DFT results

[PET-OMat-S+D3(BJ) (machine-learned potential)] CsGeBr2I (space group Pm), neutral iodine vacancy defect (Vac_I), supercell size: 30 atoms, reference: pure elements: formation energy = 2.36 eV
[GGA-PBEsol] L21 LaCu2In (110) surface, slab thickness = 4.8 Å: work function = 2.84 eV
[GGA-PBEsol] ordered SnS0.5Se1.5, free-standing 2D crystal (remark: doubtful): ionization potential = 6.11 eV
[r²SCAN] Hf3ZrCN (space group Amm2), (010) surface, 7.5 Å film (remark: doubtful: it includes the strain energy of another functional's geometry): surface energy = 2.28 J/m²
[GGA-PBEsol] zinc-blende GaAs (space group F-43m), (110) surface, 12.1 Å film: electron affinity = 4.11 eV [lab value: electron affinity = 4.07 eV (single crystal, (110) face, photoelectric threshold minus gap)]
[GGA-PBEsol] ordered YSc0.5In0.5N2 (space group P4mm), substitutional carbon on the nitrogen site (C_N) (next to 4 In, 1 Sc and 1 Y), site fraction 1/16: substitution energy = 3.42 eV
[GGA-PBE] ordered Hf0.5Ti0.5Si2 (010) surface (space group Amm2), slab thickness = 3.6 Å (remark: doubtful: it includes the strain energy of another functional's geometry): surface energy = 2.05 J/m²
[GGA-PBEsol] Co2Ni2Cu3Pd (space group Pmm2): calculated band gap = 0.00 eV